Within PBEsol on r²SCAN+rVV10 geometries, a free-standing (101) slab of polar orthorhombic (Pca21) Hf0.5Zr0.5O2 with 4 cation layers (P along c, Hf and Zr ordered on alternate planes, 1×2 in-plane supercell, transfer of 1 O²⁻ per 74 Å² from the negative side to the positive side) (remark: not checked against measurements; it may have no barrier to the lower form; only metastable) is found to have a vacuum level offset ΔE_vac (positive polar face minus negative polar face) of 0.04 eV.
Within LDA on r²SCAN+rVV10 geometries, a free-standing (001) slab of polar orthorhombic (Pca21) ZrO2 with 6 cation layers (polar axis c, with 1 × (O added as a peroxide) on each face per 27 Å² cell, faces named by its polarization as cut) (remark: not checked against measurements; the film left that phase as it relaxed, and what it became depends on the search) is found to have a vacuum level offset ΔE_vac (positive polar face minus negative polar face) of 0.00 eV.